DFT results

bilayer of α-In2Se3-type In2S3 (fourfold side down) on α-In2Se3-type In2S3 (fourfold side up) midway between AcBbA BcCaB and AcBbA CaAbC stacking, stacking order: bottom → top, anions: uppercase, doping: symmetric dual gate, carrier temperature: 300 K, geometry: fixed by r²SCAN+rVV10 (remark: not checked against measurements) -> electronic free energy relative to AcBbA BcCaB stacking with 3×10¹³ holes per cm² 19.83 meV per unit cell, electronic free energy relative to AcBbA BcCaB stacking with 1×10¹³ holes per cm² 20.16 meV per unit cell, electronic free energy relative to AcBbA BcCaB stacking with 0.3×10¹³ holes per cm² 20.19 meV per unit cell, electronic free energy relative to AcBbA BcCaB stacking with no carriers 20.19 meV per unit cell, electronic free energy relative to AcBbA BcCaB stacking with 0.3×10¹³ electrons per cm² 20.21 meV per unit cell, electronic free energy relative to AcBbA BcCaB stacking with 1×10¹³ electrons per cm² 20.21 meV per unit cell
gas-phase dissociative electron attachment e⁻ + SiCl2(OSiMe3) → SiCl2 + OSiMe3⁻ by PBE0-D3(BJ)//ωB97X-D3(BJ) (remark: not checked against measurements) -> thermochemical threshold at 0 K 1.16 eV
silicon carbide (space group No. 186), Na_i at the (0001) triple Shockley SF (5,3), polytype 4H, Zhdanov indices listed towards the silicon face, defect charge +1, with respect to its most favourable bulk site on whichever side of the polar fault is lower in energy by r²SCAN (VASP) (remark: not checked against measurements; uncertain by about 0.01 eV from the potential step across the fault) -> site energy at 4.7 Å from the fault center toward the cation face, next to 4 Si and 6 C 1.984 eV, E_site (12.3 Å from the fault midplane toward the anion face, neighbors: 4 C) 1.393 eV, site energy at 12.3 Å from the fault center toward the cation face, next to 4 Si and 6 C 2.024 eV, site energy E_site for a position adjacent to 4 Si and 6 C, offset 12.9 Å from the middle of the fault toward the anion-polar face 1.773 eV, E_site (12.9 Å from the fault midplane toward the cation face, neighbors: 4 C) 1.645 eV
a-In–Ga–Zn–O with cation ratio In:Ga:Zn = 1:1:2, In atom (neighbours O at 2.12, 2.13, 2.15 and 2.28 Å; nearest metal Zn at 3.02 Å; 3.48 Å from the defect) with the most spin in its sphere at an O vacancy holding one H (charge 0; as H on metal; the missing O was bonded to 1 In, 1 Ga and 2 Zn; nearest metals Zn at 1.9 Å, Ga at 2.0 Å, In at 2.1 Å, Zn at 2.3 Å and Zn at 3.4 Å) by HSE06 on r²SCAN geometries (remark: a learned potential made the glass; it may ionize in a larger cell; this form is never the stable one in HSE06) -> s-orbital spin population in the atom's PAW sphere 0.092 electrons, p component of the local spin magnetization in the PAW sphere 0.049 electrons, l = 2 spin population in the atom's PAW augmentation sphere 0.011 electrons
β-Si3N4(0001) with NH2 and NH coverages of 6.0 and 6.0 nm⁻², band of the wag of NH2 bonded to Mo and Si (mixed with the twist of NH2 bonded to Mo and Si; one mode per cell) at the reacting site after the step Mo(CO)6 → Mo(CO)5* + CO, cell area 1.5 nm² by rev-vdW-DF2 (remark: not checked against measurements; the product may have lower forms) -> infrared intensity per cell for polarization perpendicular to the surface 41 km/mol
an isolated pair of neutral Ti and Cs atoms, lowest electronic state found, spin-unrestricted by scalar-relativistic PBE0 (remark: unlike r2SCAN's) -> Nα − Nβ at R = 0.4 Å 3, Nα − Nβ at R = 1.5 Å 3
clean Ge(001)-2×1, with its top layer of Si, reaction Si2H6(g) → Si2H5* + H* (dissociative adsorption) at the two atoms of one dimer (bare Si and bare Si), 2.56 nm² cell by HSE06-D3(BJ)//r²SCAN+rVV10 (remark: not checked against measurements) -> adsorption energy before reaction (negative if bound) -0.79 eV, reaction energy ΔE, separated reactants → product -2.64 eV
CO2/hydroxylated m-HfO2(-111), OH density 2.3 nm⁻² terminal and 2.3 nm⁻² bridging, coverage 0.76 per nm², reacted: CHO3 (with OH from the surface, on Hf) by rev-vdW-DF2//r²SCAN+rVV10 (remark: not checked against measurements; other products may be lower) -> reactive chemisorption energy, gas-phase reference (negative = exothermic) -0.98 eV
perovskite SrTiO3 with 4 Ca for Sr in 8 formula units, one quasi-random cell, (001) film at 0% biaxial strain, space group Pm, pseudocubic axes a ≤ b by LDA (remark: the same calculation in r2SCAN+rVV10 missed its lab check; the perovskite cell's tilts and polarity may come from its cation order; for one orientation of the dopants; the cell is polar, so this may be a frozen ferroelectric's response; r2SCAN+rVV10 missed a lab check of how strain shifts anatase's soft mode; omits the quantum motion that keeps real SrTiO3 non-polar) -> soft phonon frequency for polarization along a 63 cm⁻¹, wavenumber of the soft transverse optical phonon polarised along b 37 cm⁻¹, frequency of the c-polarised soft phonon 104 cm⁻¹, fractional soft-mode contribution to ε_ion along a 0.16, fractional soft-mode contribution to ε_ion along b 0.72, ratio of the soft-mode dielectric strength to the ionic permittivity along c 0.35
non-crystalline SiO2 carrying 4.1 OH per nm² of surface, C atom (in a molecule with no bond to the surface; bonded to 3 H and C; 0.7 Å below the adsorbate-free surface's top heavy atom; one of 2 alike) of intact adsorbed (3-aminopropyl)triethoxysilane, adsorption density 0.69 nm⁻² by HSE06 ΔSCF on r²SCAN+rVV10 geometries (remark: its lab check passed, but had no case like this; one small patch, and a learned potential made the glass; the surface is metastable, as it has a lower form) -> EB(C 1s) (adsorbate-free surface E_vac = 0, calibrated to one experimental line) 290.21 eV
diamond cubic silicon, Al-Sb pair (Al_Si–Sb_Si), charge 0, atom: Si with 3 Si at 2.34 Å and 1 Al at 2.40 Å, 2.4 Å from the defect by r²SCAN ΔSCF (remark: such values missed their lab check; one k-point can split like atoms by about 0.3 eV; the frozen core may make Si's shifts 10 to 20% too large) -> ΔBE(Si 2p) vs. defect-free bulk -0.54 eV, initial-state Si 2p binding-energy shift with respect to the pristine crystal -0.55 eV, core-hole screening component of the silicon 2p XPS chemical shift vs. the defect-free crystal 0.01 eV
gas-phase dissociative electron attachment e⁻ + Zn(OtBu) → Zn + OtBu⁻ by ωB97M-V//ωB97X-D3(BJ) (remark: not checked against measurements) -> thermochemical threshold at 0 K -0.56 eV
the reaction Al(CH3)BrCl* → AlBrCl* + CH3* on Al/Sc-terminated Al3Sc(111) by RPBE//rev-vdW-DF2 -> energy barrier for the surface reaction from the adsorbed initial state 0.92 eV, transition-state energy relative to the gas-phase reactant 0.01 eV
gadolinium- and fluorine-doped tetragonal ZrO2 (space group P42/nmc) with Gd on 12.5% of the cation sites and F on 6.25% of the anion sites, zero pressure, one Zr28Gd4O60F4 SQS by r²SCAN+rVV10 -> effective coordination number of F 2.6, d_mean(F), bond length 2.202 Å
an isolated pair of neutral In and Cs atoms, lowest electronic state found, head-on collision, by centre-of-mass energy by scalar-relativistic r²SCAN (remark: not checked against measurements) -> classical turning point at 1 eV 2.502 Å, classical turning point at 3 eV 2.271 Å, classical turning point at 10 eV 1.940 Å, classical turning point at 30 eV 1.617 Å, classical turning point at 100 eV 1.275 Å, classical turning point at 300 eV 1.006 Å
gas-phase Pd(OH)2 fragmentation yielding Pd(OH) and OH by CCSD(T)//ωB97X-D3(BJ) (remark: not checked against measurements) -> bond strength (BDE, 0 K) 2.50 eV